Calculated properties

## Lu$_{3}$Se$_{2}$SF$_{3}$ in R32
GGA-PBEsol results
elastic Debye temperature: 311.6 K

## NbRh$_{2}$Pd in P4/mmm
HSE06 hybrid DFT results
elastic Debye temperature: 453.7 K

## TiTa4Mo in C2/m
HSE06 hybrid DFT results
elastic Debye temperature: 299.6 K

## MgHfSiO$_{5}$ in Cc
GGA-PBEsol results
elastic Debye temperature: 496.7 K